Computed values

At the HSE level, Ca₅Zn₄Ga(101) surface (P4/mmm) (slab thickness = 3.5 Å) shows a computed band gap of 0.0 eV.

According to DFT-LDA, Sc₃AsTe₃(010) surface (P2₁/m) (slab thickness = 9.9 Å) has a computed band gap of 0.2 eV.

According to HSE, a (100) film of CaAu2Si2 (about 11 Å thick, with Ni for the outermost Au) has a computed band gap of 0.0 eV.

According to HSE, Ti₃GeC (Cmcm) has a computed band gap of 0.0 eV.

At the AK13 level, Pb₂SO₅ (C2/m) shows a computed band gap of 4.6 eV.

At the HSE level, a nanosheet of MoO₂Cl₂ (Cc) (2L) shows a computed band gap of 3.2 eV.

According to HISS, Y₄AlSe₂ (Cmcm) has a computed band gap of 0.0 eV.

According to TASK, SrZnAsF(100) surface (P4/nmm) (slab thickness = 8.1 Å) has a computed band gap of 2.1 eV.

At the vdW-DF3-opt1 level, RhSn₂ (Fm3̄m) shows a computed band gap of 0.0 eV. In experiments on RhSn2 (C16, I4/mcm), the band gap is 0 eV (a metal, no gap).

According to HSE, CoNiCu₂(112̄0) surface (R3̄m) (slab thickness = 3.7 Å) has a computed band gap of 0.0 eV.

According to HISS, BaBePH(112̄0) surface (P3m1) (slab thickness = 6.0 Å) has a computed band gap of 2.0 eV.

At the DFT-LDA level, the (010) surface of Pd6AgZn2 (Fmmm) (10.9 Å film) shows a computed band gap of 0.0 eV.

At the GGA-PBEsol level, Sc₄C₂SbTe(112̄0) surface (P6̄m2) (slab thickness = 8.6 Å) shows a computed band gap of 0.0 eV.

At the rMGGAC level, CrS₂ (R3m) shows a computed band gap of 0.5 eV.

According to HSE, InNbO₄ (P2/c) has a computed band gap of 4.9 eV.

At the WC level, Pt₅Al(101̄0) surface (P6̄2m) (slab thickness = 8.3 Å) shows a computed band gap of 0.0 eV.